compound; symmetry; method; lattice parameter along the a axis [Å]; unit-cell edge length c [Å]; ρ [g/cm³]; mean nearest-neighbour (NN) spacing [Å]; minimum nearest-neighbour distance [Å]
GeSc5Te4; I4/m; r²SCAN; 9.248; 5.787; 5.420; 2.774; 2.640